Task: estimate the DFT (PBEsol) result for the Mg-Zr-Co compound MgZrCo2 in #225 (+3% biaxial strain parallel to (110)).
Answer: density of states within about 0.2 eV of the Fermi energy 0.443 states/eV per atom, average Fermi velocity 3.178 10⁵ m/s, strain energy per atom 18.79 meV atom⁻¹ and average of the two in-plane principal stresses (tension taken as positive) 6.763 GPa